Within ωB97M-V/SMD//B3LYP-D4 with no outer waters, [AsOCl(OH)]⁻ dissolved in water (trigonal pyramidal, S = 0) is found to have an As–Cl Wiberg bond index of 0.54, an As–oxo Wiberg bond index of 1.25 and a WBI(As–OH) of 0.74.